Computed values

[rev-vdW-DF2] MoO2(acac)/Mo(321), acac: acetylacetonate: shortest Mo(adsorbate)–Mo(surface) bond length = 2.63 Å, minimum bond length from adsorbed-species carbon to surface molybdenum = 2.27 Å, minimum bond length from adsorbed-species oxygen to surface molybdenum = 1.99 Å, minimum bond length from adsorbed-species hydrogen to surface molybdenum = 2.08 Å, longest C–C bond in the adsorbed species = 1.51 Å, longest Mo-O bond length in the adsorbate = 2.15 Å